Within r2SCAN+rVV10, a shorted metal-ferroelectric-metal structure of Pca2_1 Hf0.5Zr0.5O2(001) with Ti-terminated TiN(111) as top and bottom electrodes (8 cation planes thick, ordered alloy, rock-salt TiN strained to fit the film, single domain, polarization counted from cubic fluorite, with Ga in place of all the outermost cations and 1/2 O removed for each outermost cation at its top interface) (remark: not checked against measurements; an interface reacted) is found to have a ΦBn(P↑) − ΦBn(P↓), averaged over both interfaces of 0.03 eV, an energy difference between the two polarisation directions (upward minus downward) of -0.89 J m⁻² and a VTE at which both polarities are equally favorable in energy (first-order estimate) of 0.96 V.

Within HSE06-D3(BJ) on r2SCAN+rVV10 geometries, a HfSSe/ZrS2 van der Waals bilayer midway between AbC AbC and AbC BcA stacking, upper HfSSe layer with Se facing ZrS2, S facing vacuum and Hf in between (stacking written from the bottom layer up, anion sites capitalized, lattice mismatch fully accommodated by strain) (remark: not checked against measurements; sensitive to the layer spacing, which this method didn't relax) is found to have a ΔE relative to AbC AbC stacking of 38.88 meV per unit cell.

Within TASK on r2SCAN+rVV10 geometries, γ-InSe (R3m) with P on 2% of the Se sites (3.4×10²⁰ cm⁻³) (bulk layered crystal, periodic array of neutral dopants, site beside 3 In (in its layer's lower half, along z), at the undoped r2SCAN+rVV10 lattice, site symmetry 3m, no spin-orbit coupling) (remark: not checked against measurements; another form is close in energy, and other methods may prefer it) is found to have an unfolded-band spectral weight at kF of 70 %, a P character of the band at the Fermi surface of 13 % and a Fermi-surface band character from the original atom on the dopant site, before substitution of 1.5 %.

Within PBEsol on r2SCAN geometries, an extra Ni atom in amorphous Ni50Ta50 (relaxed from the largest voids, mean over sites) (remark: the same calculation in r2SCAN missed its lab check; a learned potential made the glass; other atoms move most in some hops; single hops understate the barrier to diffusion) is found to have a min Em (single hop) of 1.36 eV.

*MoCl4 + *Si → *MoCl3 + *SiCl on MoSi2(110), tetragonal, Mo/Si-terminated was studied in rev-vdW-DF2, where its r(Mo···Cl) of the scissile bond in the transition structure equals 3.58 Å, its d(Cl–Si) at the transition state for the incipient bond equals 2.50 Å, its magnitude of the TS imaginary frequency with the slab atoms held fixed equals 90 1/cm, its total net Bader charge of the adsorbed species in the TS geometry equals -1.08 e and its ZPE correction to Ea,fwd equals -0.03 eV.

A surface C atom (bonded to 3 H, and to O of the adsorbate; 0.1 Å above the adsorbate-free surface's top heavy atom) beside reacted atomic O (turned into CH3O (with CH3 from the slab, on Si)) on a-SiO2 capped with 2.1 trimethylsiloxy and 2.1 OH groups per nm² (0.69 nm⁻² coverage) was studied in r2SCAN on r2SCAN+rVV10 geometries (remark: one small patch, and a learned potential made the glass; the surface is metastable, as it has a lower form; other products may be lower), where its initial-state Bader charge of C (no core hole) equals 0.62 e and its Bader charge on C in the core-hole state, including the charge of the hole equals -0.56 e.

interstitial H in amorphous Sn-Zn oxide (Sn:Zn = 1:2) (15 sampled sites that can trap electrons, Fermi level at the conduction band minimum) was studied in HSE06 (relaxed in HSE06) (remark: a learned potential made the glass; not checked against measurements), where its proportion of sites with equilibrium charge state +1 equals 100 %.

The band of the torsion of OH bonded to Ga (the 2nd highest in wavenumber of 3 such; one mode per cell) at the reacting site after the step O-H* + MoO2Cl2 → O-MoO2Cl* + HCl on (110) face of GaAs whose topmost Ga atoms each carry one OH and whose topmost As atoms each carry one H (A_cell = 1.4 nm²) was studied in rev-vdW-DF2 (remark: the product may have lower forms), where its harmonic normal-mode frequency equals 374 1/cm.

a single Pb adatom on Al(100) was studied in r2SCAN+rVV10, where its closest Al separation at the diffusion saddle point (lowest-barrier hop) equals 2.76 Å, its vertical distance above the clean surface's outermost atom at the saddle of the minimum-barrier hop equals 2.20 Å and its adatom spin moment magnitude (Hirshfeld) at the lowest-barrier hopping saddle point equals 0.00 μB.

Be diffusion by exchange with a vacancy in HfN (hafnium nitride) (space group Fm-3m, cubic) (substitutional on the N site, paired with V_N) was studied in RPBE on r2SCAN geometries (remark: the same calculation in r2SCAN missed its lab check), where its activation energy of diffusion at a fixed vacancy concentration equals 3.63 eV.

CH3N(CH2)CH2CH2N_ads → CH2N(CH2)CH2CH2N_ads + H_ads on aluminum-terminated Ni2Al3(10-11) was studied in r2SCAN+rVV10//rev-vdW-DF2 (remark: the same calculation in rev-vdW-DF2 missed its lab check), where its activation barrier relative to the adsorbed reactant equals 1.73 eV.

a near-interfacial O vacancy in the Al2O3/InAs(001) heterostructure (In-terminated substrate) (1.1 Å into the amorphous Al2O3 from interface 2, the lower cation-terminated (001) face of InAs against Al2O3, at a site bonded to 2 Al + 1 In) was studied in r²SCAN (remark: one site in one model; one charge is only metastable; not converged with the cell's size; the same calculation in HSE06 missed its lab check), where its thermodynamic charge transition level ε(+1/0) referenced to the InAs valence band maximum equals 0.25 eV.